Simulation summary

a Si vacancy near the interface of SiO2 on 4H-SiC(11-20) (6.8 Å into the 4H-SiC from interface 2, at a site bonded to 4 C, Fermi level at the VBM of 4H-SiC, against Si) was studied in HSE06 (remark: one site in one model; not checked against measurements), where its formation energy (q = -1) equals 9.48 eV, its formation energy (q = -2) equals 11.92 eV, its formation energy (q = -3) equals 14.66 eV and its formation energy (q = -4) equals 17.89 eV. Within binary-encounter-Bethe (BEB) theory on Hartree-Fock orbitals with an ωB97M-V threshold, gaseous La(iPrCp)3 (name: tris(isopropylcyclopentadienyl)lanthanum) (remark: not checked against measurements; its ionization threshold is unsure; Hartree-Fock's electronic state may differ from DFT's) is found to have a total electron-impact ionization cross section at 8 eV of 0.216 Å², a total electron-impact ionization cross section at 10 eV of 2.47 Å², a total electron-impact ionization cross section at 12 eV of 5.05 Å², a total electron-impact ionization cross section at 15 eV of 10.2 Å², a total electron-impact ionization cross section at 20 eV of 22.4 Å² and a total electron-impact ionization cross section at 30 eV of 41.0 Å². Within harmonic transition-state theory on optB88-vdW//rev-vdW-DF2, the reaction HCOOH* → CHOH* + O* on Mo(110) precovered with 5.3 Br per nm² (1.12 nm² cell) (remark: the same calculation in rev-vdW-DF2 missed its lab check on clean surfaces' barriers; the barrier may be too high, as the path starts above the reactants' lowest state; any barrier to entering the layer is left out) is found to have a log10 of the reactive sticking probability at 300 °C, assuming no blocking by the layer of 0.0. The reaction NH3(g) → NH2* + H* (dissociative adsorption) at facing atoms of two dimer rows (bare Si and bare Si) on clean Si(001)-(2×1) surface (simulation cell of area 2.36 nm²) was studied in r2SCAN+rVV10 (remark: the path was followed in a higher electronic state), where its product bond length r(N–Si) for the newly formed bond equals 1.72 Å and its product bond length r(H–Si) for the newly formed bond equals 1.49 Å. Within LAK + Boltzmann transport, Al-terminated θ-CuAl2(110) with one surface Al vacancy per cell (cut with its top layer 1.35 Å above the next (Al) layer, termination variant 1, 163 Å² surface cell) (remark: the same calculation in r2SCAN missed its lab check on pure metals) is found to have a diffusivity of surface scattering, 1 - p (0 if perfectly specular) of 0.619, a resistivity increase due to surface scattering times film thickness, per surface, for thick films, averaged over the direction of current flow of 8.32 μΩ cm nm, a dρ/d(1/t) per surface in the thick-film limit, J ∥ [001] of 6.90 μΩ cm nm, a dρ/d(1/t) per surface in the thick-film limit, J ∥ [1-10] of 9.75 μΩ cm nm, a non-specular (diffuse) scattering cross section per defect of 37.2 Å² and an increase in ρt over the clean surface, normalized to 1 defect per nm² of 5.00 μΩ cm nm. an isolated slab with 8 metal-atom layers built from bulk P42/nmc HfO2 in the (112) orientation (H2O adsorbed on both surfaces at 1 per 36 Å² each, indexed to lattice parameters 3.6, 3.6 and 5.2 Å) was studied in r2SCAN+rVV10 (remark: not checked against measurements; it may have no barrier to the lower form; sensitive to the arrangement of H; only metastable), where its mean Bader charge of the cations in cation layer 7 from the higher-vacuum-level face equals 2.64 e and its mean Bader charge of the cations in cation layer 8 from the higher-vacuum-level face equals 2.63 e. the reaction of SiH(CH3)3 with HCl to form SiCl(CH3)3 and H2 in the gas phase was studied in ωB97X-D3(BJ), where its length of the new silicon–chlorine bond in the first reaction product equals 2.08 Å, its Mayer bond order between the newly bonded Si and Cl atoms in the first product equals 1.09, its charge on Si in the first product from Hirshfeld population analysis equals 0.39 e, its length of the new H-H bond in the second product equals 0.76 Å and its H–H Mayer bond order (newly formed bond, second product) equals 1.00. An O atom (bonded to 1 In and 2 Ga; 3.84 Å from the defect) at interstitial H (charge +1; as a hydroxyl; nearest metals Zn at 2.6 Å, Ga at 2.6 Å, Zn at 2.7 Å, In at 2.8 Å and In at 3.2 Å) in a-InGaZnO4 (cooling rate 3 K/ps) was studied in HSE06 on r2SCAN geometries (remark: such values missed their lab check; a learned potential made the glass; includes a lasting rearrangement of the glass), where its NQCC C_Q for ¹⁷O equals 6.02 MHz. An O atom (bonded to 3 In and 1 Ga at 2.09 to 2.29 Å) in amorphous In-Ga-Zn oxide (In:Ga:Zn = 1:1:4) (defect-free, quenched sample 1) was studied in r2SCAN with semicore states (remark: such values missed their lab check; a learned potential made the glass), where its NQCC C_Q for ¹⁷O equals -1.79 MHz. A C atom (in C12H27HfO3; bonded to 3 H and C; one of 9 alike) of the adsorbed product of the step N-H* + Hf(OtBu)4 → N-Hf(OtBu)3* + tBuOH on β-Si3N4(0001) with 6.0 NH2 and 6.0 NH per nm² (coverage 0.67 per nm²) was studied in r2SCAN ΔSCF on r2SCAN+rVV10 geometries (remark: its lab check passed, but had no case like this; the product may have lower forms), where its C 1s XPS binding energy referred to the vacuum level of the surface before adsorption and calibrated to a single measured peak equals 288.95 eV. [ReO2F3(H2O)] (solvent: water) (distorted octahedron, spin multiplicity 1) was studied in B3LYP-D4/C-PCM with no outer waters, where its max. harmonic vib. freq. equals 3802 1/cm. Within harmonic transition-state theory on rev-vdW-DF2, AlH2(N(CH3)2)(ads) → AlH(N(CH3)2)(ads) + H(ads) on Al3Ti(110) (Al-terminated) (remark: this method missed its lab check on barriers) is found to have a log10(k1/s⁻¹), forward step, T = 200 °C of 9.6, a log10(k1/s⁻¹), forward step, T = 300 °C of 10.3, a log10(k1/s⁻¹), forward step, T = 400 °C of 10.8, a common logarithm of the rate constant of the back reaction in s⁻¹ per site, at 300 °C and unit coverages of 10.3 and a log10 of the reaction probability per gas-surface collision at 300 °C of 0.0. the reaction of the HF2⁻ anion with Si(OH)F2–OSiH3 (model compound for SiO2) that cleaves the Si–O linkage in water (1 further explicit water, etchant at 1 mol/L, associative path) was studied in DLPNO-CCSD(T)/CBS//B3LYP-D4 plus ωB97M-V/SMD solvation (remark: this method missed its lab check; with so few waters the separated reactants lie too high, so the etchant seems too reactive), where its ΔGRC relative to isolated reactants (T = 25 °C) equals 10.3 kJ mol⁻¹, its first transition-state free energy with respect to infinitely separated reactants (silicon–fluorine bond formation and hydrogen transfer, 25 °C) equals 22.5 kJ mol⁻¹, its ΔG(INT) vs. separated reactants (adduct, 25 °C) equals -9.2 kJ mol⁻¹, its G_rel of transition state 2 (H transfer and Si–O bond rupture, 25 °C, zero at the isolated reactants) equals 32.4 kJ mol⁻¹ and its ΔG of the product complex vs. separated reactants (25 °C) equals -26.7 kJ mol⁻¹. Within r2SCAN+rVV10, a 3-monolayer-thick MoSe2 film stacked AbA/BcB/CbC from bottom to top (stacking listed bottom to top, anions in uppercase) is found to have an interlayer distance between the facing atomic planes of layers 1 and 2 from the bottom of 3.250 Å and an interlayer distance between the facing atomic planes of layers 2 and 3 from the bottom of 3.250 Å. Within r2SCAN + T-matrix and Boltzmann transport, Ge on Si's site in 4H-SiC (space group P63mc) (4H polytype, hexagonal (h) Si site, neutral, averaged over directions) (remark: this method missed its lab check) is found to have a n_defect for a 10% reduction in κL at room temperature of 5.6e+18 cm^-3 and a n_defect for a 50% reduction in κL at room temperature of 1.1e+20 cm^-3. Within transition-state theory on rev-vdW-DF2//r2SCAN+rVV10, the etch step (*O)2SiF(OH) + HF(g) + NH3(g) → (*O)2SiF2 + H2O(g) + NH3(g) (HF replacing OH, with NH3 as the proton's relay) on low-quartz SiO2 (0001) surface covered with geminal silanols at 9.7 OH groups per nm² (in-plane cell area of 1.44 nm²) (remark: r2SCAN+rVV10 missed its lab check on barriers; a higher saddle may lie on the way; a lower adsorbed state, with the proton already passed, may exist; a proton is already shared or passed in the adsorbed state; the products lie above the transition state; the saddle covers only a later part of the step; the saddle may be that of another motion) is found to have a log10 of the rate constant in s⁻¹ for reaction from the adsorbed state at 25 °C of 1.1, a log10 of the rate constant in s⁻¹ for reaction from the adsorbed state at 250 °C of 6.8 and a log10 of the rate constant in s⁻¹ for reaction from the adsorbed state at 600 °C of 9.8.